Computed values

Ca2MgSn2S5 (R-3m) was studied in a fit to the RPA's screening (on r2SCAN's bands), where its inverse range of the screening equals 1.24 Å⁻¹.